DFT results

Q: What does DFT-r2SCAN give for an Y substitutional (Y(Ir)) in iridium [Fm-3m, no. 225]?
A: The q_Bader(Y) is 1.62 e, the μ(Y) is 0 μ_B, the relaxation volume is 8.1 Å^3 and the closest Y-Ir contact is 2.78 Å.

Task: estimate the DFT-r2SCAN result for an extra Y atom in amorphous W36Si14N50 (relaxed from the largest voids, mean over sites) (remark: a learned potential made the glass).
Answer: electrons lost by Y at its resting site (Bader analysis) 2.03 e, atoms-in-molecules (AIM) volume of Y at its stable site 13.3 Å^3, magnetic moment of Y at rest 0 μ_B and nearest-neighbor distance of Y in the relaxed structure 2.24 Å

Task: estimate the DFT-r2SCAN result for a complex of a substitutional F impurity at the O site and a substitutional Y impurity at the Zr site (F(O)–Y(Zr)) in zircon (ZrSiO4) (charge 0, atom: Y with 7 O at 2.16 to 2.40 Å and 1 F at 2.33 Å, part of the defect).
Answer: net Bader charge on Y in the ground state 2.30 e

Q: What does DFT-r2SCAN give for P on Ge's site next to Y on Ge's site in alpha-quartz GeO2 [P3121] (charge 0, atom: Y with 4 O at 2.08 to 2.20 Å, part of the defect)?
A: The net Bader charge on Y in the ground state is 2.25 e.

Task: estimate the DFT-r2SCAN result for a complex of a substitutional Zr impurity at the Y site and a vacancy on the O sublattice (Zr(Y)–V(O)) in C-type yttria (-1 charge state, on the yttrium site with 6 oxygen neighbors between 2.25 and 2.33 Å) (remark: the ground state's spin is unsure; the vacancy's electrons may be shared out unevenly).
Answer: atoms-in-molecules (AIM) charge of one yttrium atom 4.8 Å from the defect's center 2.10 e, atoms-in-molecules (AIM) charge of one oxygen atom 5.2 Å from the defect's center -1.47 e, atoms-in-molecules (AIM) charge of one oxygen atom 5.5 Å from the defect's center -1.47 e and atoms-in-molecules (AIM) charge of one oxygen atom 6.5 Å from the defect's center -1.47 e

Q: What does DFT-r2SCAN give for vacancy-mediated migration of Y in iridium monosilicide [Pnma, no. 62] (substitutional on the Ir site, paired with an Ir vacancy, b < a < c setting)?
A: The net Bader charge of the Y atom in the transition state is 1.74 e, the m_Y at the TS is 0 μ_B, the V_rel (saddle point) is 15.6 Å^3, the d_min(Y-Ir) at the TS is 2.80 Å and the d_min(Y-Si) at the TS is 2.83 Å.

Task: estimate the r²SCAN+rVV10 result for one Y atom on a substrate-free 1H-MoTe2 single layer with an isolated Te vacancy in the upper atomic plane of Te (adsorbed from above).
Answer: QTAIM charge of Y 1.49 e, atomic moment of yttrium by Hirshfeld analysis 0.14 μ_B, M_tot 1 μ_B, shortest Y–Mo distance d_min 2.90 Å and shortest Y–Te distance d_min 3.33 Å

Q: What does DFT-r2SCAN give for Y interstitial in amorphous SiBCN with an H content of 8% (+1 charge state, average over supercells) (remark: the glass is a bond-switching model)?
A: The atoms-in-molecules charge of Y at the migration TS is 2.13 e, the total magnetization at the diffusion saddle point is 0.0 μ_B, the d_min(Y–X), X = any atom, migration saddle point is 2.15 Å and the deformation energy of the glass at the diffusion transition state is 4.61 eV.

Task: estimate the DFT-r2SCAN result for a substitutional Y impurity at the Ru site (Y(Ru)) in Ru1 Ti1 [Pm-3m, no. 221].
Answer: q_Bader(Y) 1.10 e, μ(Y) 0 μ_B, relaxation volume 12.5 Å^3, closest Y-Ti contact 2.77 Å and closest Y-Ru contact 3.09 Å